First-principles data

crystal & space group & system & theory & remark & result \\
\hline
α-cristobalite SiO2(101) with 2.4 OSiMe3 and 2.4 OH per nm² & - & band of the antisymmetric deformation of CH3 bonded to Si (24 modes per cell), 1.6 nm² cell & r2SCAN+rVV10 & such values missed their lab check in r2SCAN+rVV10; one of several forms of this termination & intensity-weighted mean harmonic frequency 1450 cm^-1; harmonic band position after H → D exchange 1046 cm^-1 \\
InGaZnO4 & P2/m & P on O's site, with its cations ordered, on the O site with 2 Ga + 2 Zn neighbours at a mean 2.03 Å, net spin 1 μB at charge +2 and 0 μB at charge +1 & DD-r2SCAN & one charge is never the lowest (negative U); such values missed their lab check & vertical photoluminescence energy for electron capture at charge +2 1.14 eV; E$_{abs}$ for electron photoemission to the conduction band from q = +1 (vertical) 3.23 eV; vertical luminescence energy for valence-band hole capture, initial defect charge +1 0.85 eV; vertical optical ionization energy, hole to the valence band, initial charge state +2 2.94 eV \\
3C-SiC & F$\bar{4}$3m, cubic & Sc at the C position, charge state +3, off-site Sc (interstitial–vacancy-like), free-carrier scattering neglected, defect concentration 1×10²⁰ cm⁻³ & r2SCAN + T-matrix and Boltzmann transport & this method missed its lab check on dopants that give free carriers; the defect's scattering is probably a little low; rough, as an atom is too loosely held to be harmonic & κ$_{ph}$ at T = 200 K 158 W m-1 K-1; κ$_{ph}$ at T = 400 K 110 W m-1 K-1; κ$_{ph}$ at T = 600 K 86.4 W m-1 K-1 \\
amorphous Si$_{3}$N$_{4}$ slab bearing 4.3 NH$_{2}$ and 4.3 NH per square nanometer of surface & - & etch step (*N)3Si(NH2) + HF(g) + H2O(g) → (*N)3SiF + H2O(g) + NH3(g) (HF replacing NH2, with H2O as the proton's relay), Si site with initial Si-N bond lengths of 1.73, 1.73, 1.79 and 1.79 Å, cleavage of the 1.73 Å bond, 1.16 nm² surface cell & rev-vdW-DF2//r2SCAN+rVV10 & not checked against measurements; one patch of a glass that a learned potential made; one site of one small amorphous model; the surface is metastable, as it has a lower form & energy of co-adsorption of both molecules prior to reaction (exothermic negative) -1.68 eV \\
α-Al$_{2}$O$_{3}$(0001) slab with a fluorinated surface holding 15.3 F per nm² & - & ligand transfer F* + Si(CH3)4 → CH3* + SiF(CH3)3, which hands CH3 to a top Al atom (originally bonded to 3 O and 3 F), 1.37 nm² surface cell & RPBE//r2SCAN+rVV10 & r2SCAN+rVV10 missed its lab check on barriers; a surface atom is also pulled from its site & E$_{a}$ from the adsorbed state 3.14 eV; saddle-point energy relative to the separated reactants 3.30 eV; reverse barrier from the adsorbed products 1.60 eV; overall barrier including desorption (largest rise from any state to a later one) 3.30 eV \\
the gas-phase dissociative ionization e⁻ + GeMe(OMe)2 → Ge(OMe)2 + CH3⁺ + 2 e⁻ & - & - & PBE0-D3(BJ)//ωB97X-D3(BJ) & not checked against measurements & thermochemical threshold at 0 K 11.04 eV \\
gas-phase reaction GaMe2(dmp) → GaMe2 + dmp & - & dmp: 3-dimethylaminopropyl & a collision-limit estimate on CCSD(T)//PBE0-D3(BJ) & not checked against measurements & log10 of the upper-bound first-order rate constant (s⁻¹) in the high-pressure limit at 200 °C -21.6; log10 of the upper-bound first-order rate constant (s⁻¹) in the high-pressure limit at 300 °C -14.2; log10 of the upper-bound first-order rate constant (s⁻¹) in the high-pressure limit at 400 °C -9.0 \\
isolated Se⁰–Pd⁰ atom pair & - & head-on impact, CM-frame energies, lowest electronic state obtained & scalar-relativistic MP2 & not checked against measurements & r$_{min}$(E = 1000 eV) 0.640 angstrom; r$_{min}$(E = 3000 eV) 0.4609 angstrom \\
rutile TiO2 with 2 Al for Ti and 1 O vacancy in 8 formula units & - & lowest arrangement found, (101) film strained 50% of the way to the lattice of SnO2, space group P1, the ideal rutile cell's axes & GGA-PBEsol & the same calculation in PBEsol on the r2SCAN+rVV10 structure missed its lab check & clamped-ion permittivity ε$_{∞}$,a 5.27; high-frequency relative permittivity ε$_{∞}$ in the b direction 5.30; ε$_{∞}$ along c 6.38 \\
dissociative ionization of gas-phase CoCl(OH) by electron impact to give Co(OH)⁺ + Cl + 2e⁻ & - & - & PBE0-D3(BJ)//ωB97X-D3(BJ) & not checked against measurements & thermochemical threshold at 0 K 12.42 eV \\
the reaction Si2Cl6* → SiCl2SiCl3* + Cl* on Si-terminated tetragonal MoSi2(112) precovered with 9.7 O per nm² & - & 1.24 nm² cell & harmonic transition-state theory on rev-vdW-DF2 & this method missed its lab check on clean surfaces' barriers; the layer has a lower arrangement that the search missed; the surface itself rearranges; counts from the reactant's rearranged layer; the search may have missed a lower arrangement of the layer; may include a further rebuilding of the surface; the barrier may be too low, as DFT didn't follow the whole path & log10 γ (reaction probability per gas-phase collision with the surface, no blocking by the layer, 300 °C) -8.0 \\
[CoCl$_{6}$]³⁻ trianion in the aqueous phase & - & geometry: octahedral, multiplicity: 1 & ωB97M-V/SMD//B3LYP-D4 with no outer waters & a closed shell was kept, though an open one is lower & IAO net charge q(Co) 1.15 e; mean IAO charge of the coordinated chlorine atoms -0.69 e \\
Ru3 cluster adsorbed on Si(110) with 1 ML H (H to top Si atom ratio of 1:1) & - & lowest-energy motif found, surface reactions not excluded & GGA-PBEsol & the same calculation in r2SCAN+rVV10 missed its lab check; it reacts with the surface, and a lower structure may well be missing & E$_{b}$/n relative to isolated adatoms (positive = attractive) 0.68 eV; energy per metal atom referenced to the bulk phase of the metal 0.98 eV; binding energy per atom relative to free atoms (positive = bound) 6.79 eV \\
Y-doped polar orthorhombic ZrO$_{2}$ (Pca2₁) with Y on 6.25% of cation sites and charge-compensating vacancies on 1.56% of O sites & - & (111) layer under equibiaxial strain of +1%, one Zr$_{30}$Y$_{2}$O$_{63}$ special quasi-random cell, domain-wall-free switching with interchange of spacer and polar sublayers & r²SCAN & not checked against measurements & ferroelectric switching energy barrier 25.4 meV per formula unit; energy difference between the reversed and initial states at fixed dopant positions 12.4 meV per formula unit; ferroelectric polarization P$_{s}$ along c, half of the total reversal 2P_s 42.6 μC/cm² \\
amorphous 5:1:6 indium-gallium-zinc oxide & - & In atom (bonded to 5 O; to 6 O without the defect; 2.66 Å from the defect) at an O vacancy (charge 0; the missing O was bonded to 2 In, 1 Ga and 1 Zn; nearest metals Ga at 1.6 Å, In at 1.8 Å, Zn at 2.3 Å, In at 2.7 Å and In at 3.5 Å) & HSE06 on r2SCAN geometries & such values missed their lab check, which had only other elements; a learned potential made the glass & ¹¹⁵In quadrupole coupling C_Q (eQV_zz/h) -302 MHz \\
anatase TiO$_{2}$ co-doped with 1 Y and 1 Ta on Ti sites per 16 formula units & - & stress-free, lowest-energy arrangement identified & DFT-LDA & the same calculation in r2SCAN+rVV10 missed its lab check; the rutile cell can't hold a distortion that may lower it; these methods wrongly put other TiO2 phases below rutile & E$_{rel}$ (rutile reference) -21.8 meV per formula unit \\
amorphous SiBCN with 8 at.% H (Si$_{28}$B$_{24}$N$_{54}$C$_{8}$H$_{10}$ model) & - & one CH4 molecule, one simulation cell's bottleneck, Si7B2N9 ring, centered 1.58 Å from the closest atom of the pristine glass, closest contact H···H = 1.57 Å & PBE0-D3(BJ) on r2SCAN+rVV10 geometries & not checked against measurements; the glass is a bond-switching model; for the intact gas, which may also react with the glass & permeation activation energy E$_{P}$ (maximum along the most favorable pathway through the glass, measured from the free gas) 0.65 eV; diffusion energy barrier ΔE$_{diff}$ (top of the easiest pathway through the glass, with the lowest-energy site as zero) 1.07 eV \\
gas-phase dissociative ionization e⁻ + PCl2(SMe) → PCl(SMe) + Cl⁺ + 2 e⁻ & - & - & ωB97M-V//ωB97X-D3(BJ) & not checked against measurements & thermochemical threshold at 0 K 16.35 eV \\
Si(OH)$_{3}$-CH(SiH$_{3}$)$_{2}$(aq) & - & starting structure, before any attack on the bond at the dash & ωB97M-V/SMD//B3LYP-D4 & - & Wiberg bond index of the Si–C bond to the leaving group 0.76; IAO-derived charge of the silicon center 1.85 e; IAO atomic charge on the departing C atom -1.31 e; HOMO level -10.795 eV; LUMO energy level (E$_{LUMO}$, potentially a diffuse state) 0.720 eV \\
the second intermediate in the aqueous cleavage of the Si-O bond of SiF2-O in the ring SiF2O(SiH2O)2 (a cluster model of strained SiO2) by F⁻ & - & 3 further explicit waters, etchant at 1 mol/L, associative path; at this point: adduct & ωB97M-V/SMD//B3LYP-D4 & - & Wiberg bond index of the Si–O bond to the leaving group 0.53; IAO-derived charge of the silicon center 1.93 e; IAO atomic charge on the departing O atom -1.01 e \\
amorphous Ga2O3 & - & Ga atom (neighbours O at 1.85, 1.89 and 1.93 Å; H at 1.69 and 1.81 Å; nearest metal Ga at 3.15 Å; 1.57 Å from the defect) at an O vacancy holding two H (charge 0; as two H on metals; the missing O was bonded to 3 Ga; nearest metals Ga at 1.6 Å, Ga at 1.8 Å, Ga at 2.7 Å, Ga at 2.8 Å and Ga at 3.4 Å) & r²SCAN & not checked against measurements; a learned potential made the glass; with the core hole its sign may differ & initial-state Ga 1s core-level binding energy shift relative to the Ga average in the defect-free film 0.34 eV; Ga 1s binding energy shift without final-state effects, relative to the same atom in the absence of the defect 0.43 eV \\
HfO$_{2}$ (amorphous) between the (111) faces of two platinum electrodes & - & O atom (bonded to 4 Hf at 2.12 to 2.25 Å; 5.2 Å into the amorphous HfO2 from the electrode's outer plane) in a stack & PBEsol ΔSCF on r2SCAN geometries & atoms' shifts narrowly missed their lab check; one small model of the interface; the stack has a lower, rebuilt form; the oxide's binding energies are probably too high & XPS binding energy of O 1s with respect to the Fermi level, calibrated to a single experimental line 529.59 eV \\
gas-phase reaction Ga(tBu)3 → Ga(tBu)2 + tBu & - & - & PBE0-D3(BJ) & - & Ga-C bond length to the leaving ligand in the reactant 2.016 angstrom; total Wiberg-Mayer bond order to the dissociating ligand 0.81; relaxed bond stiffness (inverse compliance) of the bond being cleaved 185 N/m; net Bader charge on the leaving group in the reactant -0.41 e; vertical electronic dissociation energy (unrelaxed fragments) 292 kJ/mol \\
AlNi & Pm$\bar{3}$m, cubic & suspended (110)-oriented film, 1.21 nm in thickness,, 6 atomic layers thick, top surface covered by an ordered hydrogen overlayer at 8.6 atoms nm⁻², T = 300 K, current ∥ [001], from atomic-sphere projections & r²SCAN & - & ballistic conductance projected onto layer 6 from the top (Al + Ni), normalized to the total 20.4 % \\